{"formula": "layered perovskite Sr2TiO4 (Ruddlesden-Popper type) with Ca occupying 4 of the Sr sites in every 4 formula units", "case": "lowest arrangement found, stress-free, space group P-421m, the ideal Ruddlesden-Popper cell's axes a ≤ b, single domain at 0 K and fixed strain", "xc": "r2SCAN+rVV10 with PBEsol's Born charges and ε∞", "remark": "this method missed its lab check", "large-signal ε_r (E ∥ b, ±1 MV/cm)": 62.3, "ΔP_b from 0 to 1 MV/cm (E ∥ b) [μC/cm²]": 5.42, "energy stored per unit volume in a 1 MV/cm field parallel to b [J/cm³]": 2.66}
{"formula": "Al3Nb", "sg": "I4/mmm", "case": "randomly placed interstitial O atoms, D022 structure, 3.1 per 100 lattice sites, atoms at rest, averaged over directions", "xc": "PBEsol + Kubo-Greenwood", "remark": "not checked against measurements; over 15% unsure, as the sampled cells differ; the extrapolation to zero broadening is over 20% unsure; the cells have too few levels near the Fermi level for a sure extrapolation; may be somewhat high, as the method gives the perfect crystal a resistivity too; the host has few or slow carriers, so it may be off severalfold", "residual resistivity ρ_0 [μΩ-cm]": 226, "residual resistivity per unit defect concentration [μΩ cm per % of sites]": 72}
{"formula": "C", "sg": "Fd-3m", "case": "N on C's site next to a vacancy of C, charge -2, spin 1/2, about Cs symmetry, nucleus: C with 3 C at 1.48 to 1.51 Å, with the most spin, mean of 2 alike", "xc": "r2SCAN on HSE06 geometries", "remark": "in a test radical the isotropic part was over 25% off the all-electron value", "¹³C Fermi contact term a [MHz]": 233, "dipolar ¹³C hyperfine coupling constant T (A∥ = a_iso + 2T) [MHz]": 42.4}
{"formula": "ligand-exchange pathway from ScCl3 + AlI3 to ScCl2I + AlClI2 in the gas phase", "xc": "PW6B95-D3(BJ)//ωB97X-D3(BJ)", "remark": "not checked against measurements", "molar reaction enthalpy Δ_rH at T = 298 K [kJ/mol]": 2.2}
{"formula": "transition state of the gas-phase ligand exchange SiH3N(CH3)2 + AlH(CH3)2 → SiH4 + Al(N(CH3)2)(CH3)2", "case": "reaction path with spin multiplicity 1", "xc": "ωB97X-D3(BJ)", "length of the breaking Si–N bond [Å]": 2.01, "Mayer bond index of the breaking Si···N bond": 0.56, "length of the breaking Al–H bond [Å]": 1.77, "Mayer bond index of the breaking Al···H bond": 0.39, "length of the developing silicon–hydrogen bond [Å]": 1.65, "MBO of the forming Si–H bond": 0.55}
{"formula": "(101) surface of α-cristobalite SiO2 with a single-silanol density of 4.9 nm⁻²", "case": "F atom (in F2Si; bonded to Si; one of 2 alike) of reacted SiF2 (turned into F2HOSi (with OH from the slab, on Si)), adsorbed at a surface density of 0.61 × 10¹⁴ per cm²", "xc": "r2SCAN ΔSCF on r2SCAN+rVV10 geometries", "remark": "its lab check passed, but had no case like this; other products may be lower", "F 1s XPS binding energy referred to the vacuum level of the surface before adsorption and calibrated to a single measured peak [eV]": 692.42}
{"formula": "bilayer 1T-PtSe2 with antiparallel AbC–CbA stacking order", "case": "-4% equibiaxial strain, bottom-up stacking notation, uppercase anions", "xc": "r2SCAN+rVV10", "remark": "not checked against measurements", "E − E(AbC AcB) [meV per unit cell]": 79.92, "vertical separation between the closest atomic planes of neighboring layers [Å]": 3.857}
{"formula": "Al on In's site near the interface of amorphous Al2O3 on bixbyite In2O3(001)", "case": "1.1 Å into the bixbyite In2O3 from interface 1", "xc": "r2SCAN", "remark": "one site in one model; the same calculation in HSE06 missed its lab check", "thermodynamic charge transition level ε(+1/0) above the valence-band maximum of bixbyite In2O3 [eV]": 0.20}
{"formula": "a shorted capacitor of polar (Pca21) Hf0.5Zr0.5O2 (001) between Mo(110) electrodes", "case": "8 cation planes thick, ordered alloy, bcc Mo strained to fit the film, single domain, polarization counted from cubic fluorite, with Si in place of all the outermost cations at its top interface, polarized toward the top interface", "xc": "r2SCAN+rVV10", "remark": "not checked against measurements; an interface reacted", "ΔΦ_Bn (top interface, vs. stoichiometric interface) [eV]": -0.55}
{"formula": "initially clean Mo(110) after adsorption of 21.5 F atoms per nm²", "case": "surface unit cell of 0.84 nm²", "xc": "r2SCAN+rVV10", "remark": "a rebuilt layer, which a real surface needn't reach", "mean Bader charge before the modification, lifted surface Mo bonded to 6 F of the added atoms [e]": -0.07, "mean Bader charge of lifted surface Mo bonded to 6 F from the added atoms, after modification [e]": 3.02}
{"formula": "polar Pca2₁ ZrO2 with cation-site Gd and anion-site F fractions of 6.25% and 3.12% respectively", "case": "0 GPa, Zr30Gd2O62F2 quasirandom supercell, single configuration", "xc": "LDA", "remark": "not checked against measurements; 4f levels left out", "computed E_g (counting any defect levels) [eV]": 3.90}
{"formula": "tetragonal copper dialuminide", "sg": "#140", "case": "tantalum-on-aluminum substitution (TaAl)", "xc": "r2SCAN", "remark": "not checked against measurements", "formation energy relative to the most stable Ta site in the extreme Cu-rich limit, where a native defect has zero formation energy [eV]": 0.00, "formation energy relative to the most stable Ta site in the extreme Al-rich limit, where a native defect has zero formation energy [eV]": 0.00, "defect formation energy relative to the lowest-energy Ta site, with chemical potentials halfway between their extremes [eV]": 0.00}
{"formula": "Co-doped Ir Σ5 (310)[001] symmetric tilt grain boundary (fcc)", "case": "Ir-site substitution, d = 2.9 Å from the GB plane, GB area per solute 0.94 nm²", "xc": "r2SCAN", "remark": "this method missed its lab check", "solute binding energy relative to a substitutional site in bulk Ir, negative if bound [eV]": -0.01}
{"formula": "SiMe2Cl2 adsorbed on bare α-Al2O3(0001)", "case": "coverage 0.73 per nm², reacted: split into SiC2H6Cl (on O) and Cl (on Al), 1 Si-Cl bond opened", "xc": "RPBE-D3//r2SCAN+rVV10", "remark": "not checked against measurements; other products may be lower", "reactive adsorption energy relative to the gas-phase molecule (negative = exothermic) [eV]": -1.93}
{"formula": "reaction Al(CH3)2(Cp)* → Al(CH3)(Cp)* + CH3* on Al-terminated Al3Ti(110)", "xc": "harmonic transition-state theory on RPBE//rev-vdW-DF2", "remark": "no saddle was found on the path; a reactant or product has no intact minimum", "log10 of the reverse rate constant in s⁻¹ at 300 °C, per site at unit coverages": 9.4}
{"formula": "HfO2", "sg": "Pca21", "case": "Si on Hf's site, charge +1, spin 1/2, about C1 symmetry, nucleus: Hf with 7 O at 2.10 to 2.24 Å, 3.62 Å from the atom with the most spin", "xc": "PBEsol on HSE06 geometries", "remark": "the electron may be partly the host's own", "N↑ − N↓ in the atom's Voronoi cell [electrons]": 0.000}
{"formula": "aqueous-phase scission of the silicon–oxygen bond in Si(OSiH3)F2-OSiH3 (a molecular model for SiO2) by HCl", "case": "associative reaction path, 1 M etchant as a preformed complex, 3 added explicit waters", "xc": "PBE0-D3(BJ)/SMD//B3LYP-D4", "remark": "this method missed its lab check", "G(product complex) − G(separated reactants) at 25 °C [kJ/mol]": 69.1}
{"formula": "reaction BCl(NH2)2⁺(g) → BCl(NH2)(g) + NH2⁺(g)", "xc": "ωB97M-V//ωB97X-D3(BJ)", "remark": "not checked against measurements", "dissociation energy D_0 [eV]": 7.07}
{"formula": "the gas-phase ion-pair formation e⁻ + tBuNH2 → CH3C(CH2)(CH3)NH2⁺ (rearranged) + H⁻ + e⁻", "case": "parent molecule: tert-butylamine", "xc": "CCSD(T)//ωB97X-D3(BJ)", "remark": "not checked against measurements", "thermochemical reaction threshold ΔE(0 K) [eV]": 8.55}
{"formula": "TiSi2(131) surface step SiHF3(ad) → SiHF2(ad) + F(ad) (Strukturbericht C54, Si/Ti-terminated, cell edges a < b < c)", "xc": "harmonic transition-state theory on rev-vdW-DF2", "remark": "this method missed its lab check on barriers; the barrier may be too low, as DFT didn't follow the whole path", "log10 of the forward rate coefficient in s⁻¹ at 200 °C": 12.0, "log10 of the forward rate coefficient in s⁻¹ at 300 °C": 12.1, "log10 of the forward rate coefficient in s⁻¹ at 400 °C": 12.1, "log10 of the reverse rate constant in s⁻¹ at 300 °C, per site at unit coverages": 5.0, "log10 of the reactive uptake coefficient per gas-surface collision at T = 300 °C": 0.0}
{"formula": "conversion of aqueous [Cu(H2O)6]²⁺ to [Cu(NO3)(H2O)5]⁺ by uptake of NO3⁻ and loss of H2O", "case": "ligand, in any protonation state: nitrate", "xc": "PBE0-D3(BJ)/SMD//B3LYP-D4 with no outer waters", "remark": "the same calculation in ωB97M-V/SMD missed its lab check; the method's mean absolute error on like measurements is 8.8 log units", "decadic logarithm of the complexation constant at 25 °C": 2.2}
{"formula": "hydroxylated monoclinic ZrO2(-111) with 4.5 bridging OH nm⁻²", "case": "reaction O-H* + MoO2Cl2 → O-MoO2Cl* + HCl, at a gas pressure of 10 Pa, in a 1.33 nm² simulation cell", "xc": "transition-state theory on optB88-vdW//r2SCAN+rVV10", "remark": "r2SCAN+rVV10 missed its lab check on sticking probabilities; a higher saddle may lie on the way; includes a rearrangement of the surface; the saddle covers only part of the step", "log10 of the net turnover frequency in s⁻¹ at 150 °C, neglecting competing reactions": 4.3, "log10 of the net turnover frequency in s⁻¹ at 250 °C, neglecting competing reactions": 4.2, "log10 of the net turnover frequency in s⁻¹ at 350 °C, neglecting competing reactions": 4.2, "log10 of the net turnover frequency in s⁻¹ at 450 °C, neglecting competing reactions": 4.1}
{"formula": "N3≡Si• dangling bond near the Si3N4/Al0.25Ga0.75N polar-face interfaces", "case": "5.1 Å into the amorphous Si3N4 from interface 2, the N face, (000-1), of Al0.25Ga0.75N against Si3N4, total charge +1, reaction: Si-H + H on an anion → bare Si + H2", "xc": "r2SCAN", "remark": "one path at one site in one model; the H2 is bound to the site; not checked against measurements", "E_a,rev [eV]": 0.59}
{"formula": "Ru(CO)5 on Ru/Si-terminated RuSi(110) (CsCl prototype)", "xc": "optB88-vdW//rev-vdW-DF2", "remark": "the same calculation in rev-vdW-DF2 missed its lab check", "adsorption energy E_ads (negative = bound) [eV]": -2.01, "ΔE_form (ref. Ru(s), CH4(g), H2O(g), H2(g)) [eV]": 7.82}
{"formula": "indium gallium oxide (amorphous, 3 In per 1 Ga)", "case": "O atom (bonded to 3 In and 1 Ga; 2.93 Å from the defect) at an O vacancy (charge 0; the missing O was bonded to 1 In and 2 Ga; nearest metals Ga at 1.6 Å, Ga at 1.9 Å, In at 2.0 Å, Ga at 3.2 Å and In at 3.2 Å)", "xc": "r2SCAN", "remark": "not checked against measurements; a learned potential made the glass; with the core hole its sign may differ", "initial-state oxygen 1s core-electron binding energy minus its mean value in the film without defects [eV]": 0.36, "initial-state contribution to the O 1s binding energy shift, referenced to the same atom with no defect present [eV]": -0.09}
{"formula": "near-interface Si DB (three Si back bonds) with extra F in HfO2/Si(001)", "case": "d = 0.7 Å into Si, interface 2: lower Si(001)/HfO2", "xc": "HISS", "remark": "one site in one model; shallow levels aren't counted; a lower structure may be missing; the passivant also bonds to other atoms", "q for all E_F within the Si band gap [e]": 0.00}
{"formula": "wurtzite GaN with Mg on 16.7% of the cation sites and Si on 16.7% of the cation sites", "case": "(0001) film at 0% biaxial strain, one quasi-random Ga32Mg8Si8N48 cell, single domain", "xc": "r2SCAN", "remark": "not checked against measurements", "C11 [GPa]": 341, "C12 [GPa]": 126, "C13 [GPa]": 96, "C33 [GPa]": 356, "C44 [GPa]": 95}
{"formula": "gaseous HMe-amd", "case": "10 Pa in 100 Pa of N2, HMe-amd: N,N'-dimethylacetamidine", "xc": "unimolecular rate theory on ωB97M(2)//PBE0-D3(BJ)", "remark": "the same calculation in ωB97M-V missed its lab check on main-group rates; faster routes may be missing", "upper bound on the total one-step unimolecular decomposition rate constant, as log10(k/s⁻¹), at 100 °C": -26.9, "upper bound on the total one-step unimolecular decomposition rate constant, as log10(k/s⁻¹), at 200 °C": -17.2, "upper bound on the total one-step unimolecular decomposition rate constant, as log10(k/s⁻¹), at 300 °C": -10.8, "upper bound on the total one-step unimolecular decomposition rate constant, as log10(k/s⁻¹), at 400 °C": -6.3, "temperature where the upper bound to the summed rate of one-step unimolecular decomposition pathways equals 0.01 s⁻¹ [°C]": 540}
{"formula": "AlB2-type zirconium diboride", "xc": "PBEsol + Boltzmann transport with electron-phonon scattering", "remark": "the same calculation in r2SCAN missed its lab check on Hall coefficients for a constant mean free path", "ordinary low-field Hall coefficient R_H for B ∥ a at 295 K (negative for electrons) [×10⁻¹⁰ m³/C]": -24.3, "low-field ordinary R_H (295 K, H ∥ c) [×10⁻¹⁰ m³/C]": -14.0, "orientation-averaged normal Hall coefficient at 295 K (low field, negative for n-type conduction) [×10⁻¹⁰ m³/C]": -20.9, "μ_Hall (295 K, e-ph scattering only, from direction-averaged quantities) [cm2/V·s]": 450}
{"formula": "(100) boundary between ferroelectric domains with polarizations 180° apart in tetragonal PbTiO3", "case": "at +1% biaxial strain perpendicular to the polar axis", "xc": "PBEsol", "remark": "not checked against measurements", "DW energy [mJ/m²]": 172.7, "domain-wall migration barrier per unit area [mJ/m²]": 94.0, "polarisation difference between the two domains separated by the wall [μC/cm²]": 183.4}
{"formula": "the gas-phase dissociative ionization e⁻ + WI → W⁺ + I + 2 e⁻", "xc": "PBE0-D3(BJ)//ωB97X-D3(BJ)", "remark": "not checked against measurements; includes a large, rough spin-orbit shift", "thermochemical reaction threshold ΔE(0 K) [eV]": 10.72}
{"formula": "CoCl2_ads + SiH3_ads → CoCl_ads + SiH3Cl_ads over Co(0001)", "xc": "r2SCAN+rVV10//rev-vdW-DF2", "remark": "the same calculation in rev-vdW-DF2 missed its lab check; no saddle was found on the path; a reactant or product has no intact minimum", "forward barrier on the proposed reaction coordinate, measured from the reactants adsorbed apart from each other [eV]": 2.40}